First-principles data

sodium and yttrium co-doped ZnO, rocksalt phase, at 16.7% and 16.7% of the cation sites, respectively, unstressed, disorder represented by a single Zn₃₂Na₈Y₈O₄₈ quasirandom cell by r2SCAN+rVV10 -> effective coordination number of Zn 5.3, mean bond length of Zn 2.129 Å, effective coordination number of Y 5.9, mean bond length of Y 2.243 Å, effective coordination number of Na 5.7, mean bond length of Na 2.303 Å
ZnS in the NaCl (B1) structure containing 50% magnesium on the metal sites, unstressed, disorder represented by a single Zn₂₄Mg₂₄S₄₈ quasirandom cell by r2SCAN+rVV10 -> effective coordination number of Zn 6.0, mean bond length of Zn 2.540 Å, effective coordination number of Mg 6.0, mean bond length of Mg 2.577 Å, effective coordination number of S 6.0, mean bond length of S 2.558 Å
B1-phase Zn₀.₆₇Mg₀.₃₃O with Si occupying 4.17% of the cation sites and 4.17% of the cation sites vacant for charge compensation, unstressed, disorder represented by a single Zn₂₈Mg₁₆Si₂O₄₈ quasirandom cell by r2SCAN+rVV10 -> effective coordination number of Zn 5.9, mean bond length of Zn 2.114 Å, effective coordination number of Mg 5.8, mean bond length of Mg 2.091 Å, effective coordination number of Si 5.9, mean bond length of Si 1.824 Å
antipolar orthorhombic (Pbca) Hf0.5Zr0.5O2 with Zn on 3.12% of the cation sites and compensating vacancies on 1.56% of the O sites, clamped to the polar phase's (001) plane at 0% biaxial strain, in its own lowest orientation, one quasi-random Zr16Hf15ZnO63 cell by r2SCAN+rVV10 -> effective coordination number of Zn 5.9, mean bond length of Zn 2.146 Å, effective coordination number of Hf 6.7, mean bond length of Hf 2.130 Å, effective coordination number of Zr 6.8, mean bond length of Zr 2.151 Å
ZnO in the flat-layer P6_3/mmc-type hexagonal structure (planarity imposed), with Li on 25% and In on 25% of cation sites, unstressed, disorder represented by a single Zn₂₄Li₁₂In₁₂O₄₈ quasirandom cell by r2SCAN+rVV10 -> effective coordination number of Zn 4.2, mean bond length of Zn 2.014 Å, effective coordination number of Li 3.9, mean bond length of Li 2.029 Å, effective coordination number of In 4.7, mean bond length of In 2.114 Å